formula, theory, remark, result
substitutional In on Si site 2 (3 Co and 4 Si neighbors) in layer 1 of the a-Co0.50Si0.50/Si interface (sample 1), HSE06 + SOC, -, segregation energy from the bulk -0.93 eV; shift of the electron barrier -0.01 eV
"oxygen on a monolayer of Pt on Ir(111), after 30 L of O2 at 200 K", BEEF-vdW (VASP), -, adsorption energy of the last O atoms -0.55 eV; mean O adsorption energy -0.47 eV
Σ9(114) grain boundary in Cu with substitutional S at the tight site, r2SCAN, -, segregation energy per defect -0.0700 eV; excess volume 0.883 Å
oxygen on Rh(111) at +1% strain, the mean of r²SCAN and BEEF-vdW, -, O adsorption energy at 1/4 ML -1.96 eV; O adsorption energy from 1/4 to 1/2 ML -1.61 eV; energy of swapping the top two layers under oxygen 0.00 eV/atom
insertion of BF into the H3Si–Cl bond, MP2 (Psi4), -, reaction energy -186.46 kJ/mol
oxygen on a monolayer of Pt on Cu on Pt(111) at -1% strain, "RPA (VASP, free layers: 2, k points: 12, layers: 4)", -, O adsorption energy at 1/4 ML -0.56 eV; O adsorption energy from 1/4 to 1/2 ML -0.09 eV
"a-SiO2 model D O migration path O→Si⁴⁺→O (site 80, θ(Si-O-Si) = 128°, 124°)", "HSE06 (VASP, on a learned potential's structure)", -, formation energy relative to the atom in crystalline Si 4.18 eV
Σ27(115) boundary in copper, "r²SCAN (our DFT code, on a learned potential's structure, mesh ang: 45)", -, boundary energy 0.8 J/m²
"As hopping along Si⁰-Si³⁺-O at a Si(001)/SiO2 interface, model A (entry 5: Si-Si 2.33 Å, Si-O-Si 131°)", HSE06, -, formation energy relative to the atom in crystalline Si 1.80 eV; energy change in the hop 2.78 eV; migration barrier 2.94 eV
(11-23) grain boundary in Ru with a vacancy at the tight site, r2SCAN, -, excess volume 0.273 Å; specific resistance 0.792 fΩ m²
oxygen on Sc_ML/Hf(0001), "HSE06 (our DFT code, free layers: 2, k points: 12, layers: 4)", may be unconverged, change in work function at 1/4 ML -0.46 eV
"substitutional Sb on Ge site 3 of plane 5, with 2 Ge and 2 Si nearest neighbors, in sample 22 of an amorphous Ti0.50(Si,Ge)0.50 contact to Si0.5Ge0.5", "r²SCAN (VASP, relaxed)", -, segregation energy from the bulk -0.33 eV; shift of the electron barrier -0.855 eV; volume added by the dopant 7.23 Å³
"Rh Σ9(221) grain boundary with B, O and S at interstitial sites 1, 2 and 3 respectively", "LDA (CP2K, on a learned potential's structure, mesh ang: 28, transmission mesh ang: 130)", -, specific resistance 0.888 fΩ m²
"Ga-doped a-Ti0.50Si0.50/Si contact (sample 2, dopant on Si site 1 in plane 3, with 4 Si neighbors)", a tunnelling model on HSE06 + SOC, -, log10 of the contact resistivity in Ω cm² -8.54
selenium incorporated in the film on the Si site surrounded by 7 Ti and 2 Si atoms (site 6) in wide sample 3 of silicon contacted with amorphous Ti0.50Si0.50, r2SCAN, -, "volume added by the dopant 7.21 Å³; energy left once the dopant is taken out 0.00076 eV; volume change left once the dopant is taken out, in size 0.16 Å³"
O-decorated (20-21) grain boundary of Ru (interstitial site no. 1), "LDA (CP2K, on a learned potential's structure, grid ry: 600, mesh ang: 28, transmission mesh ang: 130)", -, specific resistance 0.793 fΩ m²
(11-21) GB in Ru with S occupying interstitial sites 1 and 2 and substituting for Ru at both the expanded and compressed sites, "r²SCAN (our DFT code, on a learned potential's structure, coarse mesh)", -, segregation energy per defect -1.92 eV
"Sb-doped a-Pt0.50Si0.50/Si contact (sample 1, dopant on Si site 1 in plane 4, with 4 Si neighbors)", a tunnelling model on HSE06 + SOC, -, log10 of the contact resistivity in Ω cm² -9.37
oxygen on Ti(0001) at +3% strain, the mean of r²SCAN and BEEF-vdW, -, O adsorption energy at 1/4 ML -6.14 eV; O adsorption energy from 1/4 to 1/2 ML -5.87 eV; energy of swapping the top two layers under oxygen 0.00 eV/atom
substitutional As on Si site 2 (1 Co and 4 Si neighbors) in layer 2 of the a-Co0.50Si0.50/Si interface (sample 1), "r²SCAN (our DFT code, on VASP's structure, k points: 4)", -, segregation energy from the bulk -0.65 eV; shift of the electron barrier -0.140 eV
"a Σ7(123) grain boundary in Ir, second form, with Si in hole 3", r2SCAN, -, segregation energy per defect -1.94 eV; boundary energy 0.77 J/m²; excess volume 0.667 Å; specific resistance 0.72 fΩ m²
"substitutional P on Ge site 3 of plane 2, with 1 Ge and 3 Si nearest neighbors, in sample 3 of an amorphous Ti0.33(Si,Ge)0.67 contact to Si0.5Ge0.5", HSE06 + SOC, -, segregation energy from the bulk -0.95 eV; shift of the electron barrier -0.620 eV
O/W(110) after exposure to 114 L of O2 at 400 K, "kinetic Monte Carlo on r²SCAN (VASP, runs: 64)", -, oxygen coverage 0.75 ML
Co Σ11(113) with S_Co at the tight GB site, r2SCAN, -, segregation energy per defect -0.35 eV; excess volume 1.30 Å
"As for Si in plane 5 (site 4, with 4 Si as neighbours) at a contact of amorphous Ti0.50Si0.50 on Si, sample 14", "r²SCAN (our DFT code, on VASP's structure, cells: 2)", -, segregation energy from the bulk -0.36 eV; shift of the electron barrier -0.774 eV
phosphorus incorporated in the film on the Si site surrounded by 4 Ti and 5 Si atoms (site 8) in wide sample 4 of silicon contacted with amorphous Ti0.50Si0.50, "r²SCAN (VASP, relaxed, k points: 3)", -, segregation energy from the bulk -0.62 eV; shift of the electron barrier 0.024 eV; volume added by the dopant 4.54 Å³
"P for Si in plane 2 (site 1, with 3 Ge and 1 Si as neighbours) at a contact of amorphous Ni0.50(Si,Ge)0.50 on Si0.5Ge0.5, sample 4", a tunnelling model on HSE06 + SOC, -, log10 of the contact resistivity in Ω cm² -9.03
Ir Σ5(210) GB with B inserted into cavity 1, "LDA (CP2K, on a learned potential's structure)", -, specific resistance 0.514 fΩ m²
"Si⁰ → Si²⁺ → O hop of Se in Si(001)/SiO2 interface model B (entry 21, d_Si-Si = 2.35 Å, θ_Si-O-Si = 142°, strain ε = -1.5%)", "r²SCAN (VASP, relaxed, arrangements: 3)", -, energy change in the hop 2.65 eV
substitutional As on Si site 3 (1 Y and 4 Si neighbors) in layer 1 of the a-Y0.33Si0.67/Si interface (sample 3), HSE06 + SOC, -, segregation energy from the bulk -1.03 eV; shift of the electron barrier -0.126 eV
Σ19(116) grain boundary in W with substitutional Cl at the loose site, "HSE06 (our DFT code, on a learned potential's structure, coarse mesh)", -, segregation energy per defect -3.45 eV
Σ11(113) boundary of molybdenum with S solute in interstice 2, "r²SCAN (our DFT code, on a learned potential's structure, lead ang: 27, mesh ang: 28, transmission mesh ang: 130)", -, specific resistance 1.030 fΩ m²